Calculated properties

| Formula | Symmetry | Case | Theory | Result | experiment |
|---|---|---|---|---|---|
| cubic Ir$_{2}$ScHf | Pm-3m, no. 221 | - | r²SCAN | calculated density 14.74 g/cm³; average nearest-neighbor distance ⟨d$_{NN}$⟩ 2.800 Å; lattice parameter a 6.495 Å | - |
| cubic PuSb | Fm-3m, no. 225 | +0.75% biaxial strain in the (001) plane | GGA-PBEsol | calculated density 10.37 g/cm³; average nearest-neighbor distance ⟨d$_{NN}$⟩ 3.066 Å; shortest Sb–neighbor distance in the first coordination shell 3.066 Å; longest Sb bond length in the first coordination shell 3.090 Å; perpendicular strain ε$_{⊥}$ along the (001) normal -0.038 % | unstrained PuSb (fcc, Fm-3m): density 9.86 g/cm³ |